CuGeAsTe (#160); DFT (r2SCAN); shear modulus 22 GPa; Young's modulus 59 GPa
Cu$_4$Ca$_3$Ge$_4$ (#71); r2SCAN+rVV10; shear modulus 39 GPa; Young's modulus 99 GPa
NbNdNaKO$_5$ (#129); r2SCAN+rVV10; shear modulus 41 GPa; Young's modulus 106 GPa
Al$_7$Ti$_3$ (#65); DFT (r2SCAN); shear modulus 85 GPa; Young's modulus 204 GPa
AlAg$_5$ (#12); DFT (r2SCAN); shear modulus 27 GPa; Young's modulus 74 GPa
Ba2Y2O5 (Pbam); DFT (r2SCAN); shear modulus 37 GPa; Young's modulus 97 GPa
Pd8Ag (I4/mmm); DFT (r2SCAN); shear modulus 52 GPa; Young's modulus 140 GPa
Mg2InAsN4 (Pmn21); DFT (r2SCAN); shear modulus 74 GPa; Young's modulus 190 GPa
Sn$_5$Ga$_2$La$_4$ (#10); DFT (r2SCAN); shear modulus 41 GPa; Young's modulus 100 GPa
Mo$_3$Zn$_2$Ag$_2$O$_{12}$ (#1); r2SCAN+U; shear modulus 21 GPa; Young's modulus 57 GPa
Tb$_2$C$_3$N$_6$ (#167); DFT (r2SCAN); shear modulus 21 GPa; Young's modulus 59 GPa
AlW (#129); DFT (r2SCAN); shear modulus 124 GPa; Young's modulus 309 GPa
Sn$_4$Mn$_4$La$_3$ (#71); DFT (r2SCAN); shear modulus 45 GPa; Young's modulus 109 GPa
Zn2TeS (I-42d); r2SCAN+rVV10; shear modulus 30 GPa; Young's modulus 78 GPa
Al$_6$Cu$_4$Sr (#187); DFT (r2SCAN); shear modulus 59 GPa; Young's modulus 146 GPa
Cu6Al5 (Cmmm); DFT (r2SCAN); shear modulus 58 GPa; Young's modulus 151 GPa